Computed values

crystal & symmetry & theory & result \\
\hline
MnVSe3 & #11 & r2SCAN+rVV10 & a 6.747 Å; lattice parameter b 3.490 Å; unit-cell parameter c 9.091 Å; crystallographic density D_x 5.610 g cm⁻³; ⟨d_NN⟩ 2.480 Å; lattice parameter β (conventional cell) 108.5 deg \\
MgCo4Zn3 & P4/mmm & r2SCAN+SOC & DOS near E_F (about ±0.2 eV) 0.654 states/eV per atom; highest spin magnetic moment among all atomic sites 1.683 μ_B; max. abs. orbital moment on a single atom 0.085 μ_B \\